DFT results

wurtzite GaN (space group P63mc), Li on Ga's site next to interstitial F, charge -2, spin 1/2, about Cs symmetry, nucleus: Ga with 4 N at 1.93 to 1.98 Å, 1.93 Å from the atom with the most spin, mean of 2 alike by DD-PBE0 on HSE06 geometries (remark: the isotropic part lacks core polarization) => A$_{iso}$(⁶⁹Ga) -74.0 MHz, ⁶⁹Ga anisotropic hyperfine parameter b (A∥ = a + 2b) -1.55 MHz
β-Ga2O3 (space group C2/m), Fe on Ga's site next to Si on Ga's site, charge +1, spin 5/2, on the Ga site with 4 O at a mean 1.84 Å and the Ga site with 6 O at a mean 2.00 Å, about Cs symmetry, nucleus: Ga with 4 O at 1.83 to 1.87 Å, 3.34 Å from the atom with the most spin, mean of 2 alike by r²SCAN on HSE06 geometries (remark: the isotropic part lacks core polarization; in a test radical the isotropic part was over 25% off the all-electron value) => A$_{iso}$(⁶⁹Ga) 5.02 MHz, ⁶⁹Ga anisotropic hyperfine parameter b (A∥ = a + 2b) 0.77 MHz